Simulation summary

compound  symmetry  case  theory  remark  result
monoclinic Ba₂GaSnAs  No. 11  -  HSE06  doubtful: the gap is so narrow that the bands may be inverted  hole effective mass (harmonic mean over directions) 0.180 mₑ
tetragonal Y₄AgZn  No. 123  neutral yttrium monovacancy (next to 4 Zn), 24-atom cell, from the pure elements  PET-MAD-S 1.6 (machine-learned potential)  doubtful  ΔEf 2.2 eV
CuGa2Te4  P-42m  -  r2SCAN  -  a-axis lattice constant 5.755 Å; c-axis length 6.241 Å
cubic LaCu₄In  No. 216  neutral lanthanum-on-copper antisite, 24-atom cell  LDA  -  theoretical HOMO-LUMO gap 0.000 eV
Rh5Si3  Pbam  (010) surface, 10.1 Å film  PBEsol  -  N(E) within ~0.2 eV of EF 0.603 states/eV per atom
cubic Ca₆InO₈  No. 225  neutral calcium self-interstitial, 30-atom cell, from the pure elements  r2SCAN  -  ΔEf -8.7 eV
hexagonal LaPdP  No. 194  -  WC  doubtful  N(E) within ~0.4 eV of EF 0.390 states/eV per atom
Mo2VSe5Te  Cm  sheet, 1 layer  HSE12s  doubtful: this k-mesh is coarse for a metal  VBM depth below vacuum 5.9 eV
monoclinic Ti₂ZrMoSe₇Te  No. 6  -  rev-vdW-DF2  doubtful: the cell and its end members may not have kept one structure  E_mix (ref. Ti₂Zr₂Se₇Te and Ti₂Mo₂Se₇Te, both Pm) 31.97 meV atom⁻¹
tetragonal Fe₅Ir  No. 123  (101) face, 10.7 Å film  PBEsol  -  N(E) within ~0.2 eV of EF 1.112 states/eV per atom; degree of spin polarisation around EF 3.40 %; largest atomic spin magnetic moment 2.923 μ_B
cubic LiTaCoGa  No. 216  hafnium-on-tantalum substitution, 1 in 8  r2SCAN  -  substitution energy 0.0 eV
hexagonal ZrCoC  No. 189  -  PBEsol  -  elastic stiffness coefficient c13 205.6 GPa; elastic stiffness coefficient c33 420.8 GPa; elastic stiffness coefficient c44 149.7 GPa; largest atomic spin magnetic moment 0.570 μ_B; Hill-averaged Poisson ratio 0.327; polycrystalline P-wave velocity 6.865 km/s
wurtz-stannite Ag₂CdSiS₄  -  bismuth-on-sulfur substitution (site 1 of 3), 1 in 16  TASK  -  total magnetic moment per cell 0.995 μ_B; largest atomic spin magnetic moment 0.374 μ_B
orthorhombic ordered In₀.₈₇₅Al₀.₁₂₅P₀.₂₅As₀.₇₅  No. 25  antimony-on-phosphorus substitution (next to 4 In), 1 in 4  r2SCAN  -  a-axis lattice constant 4.271 Å; lattice parameter b 8.597 Å; c-axis length 12.01 Å; average bond length at the dopant site (4 nearest neighbors) 2.756 Å; change in average atomic volume 2.100 %
monoclinic gallium diiodide  No. 5  (100) face, 8.2 Å film  HSE06  -  specific surface energy 0.0 J m-2
tetragonal BaCu₆As₂  No. 123  germanium-on-arsenic substitution, 1 in 8  r2SCAN  -  a-axis lattice constant 4.159 Å; c-axis length 8.809 Å; average bond length at the dopant site (5 nearest neighbors) 2.439 Å; change in average atomic volume 0.135 %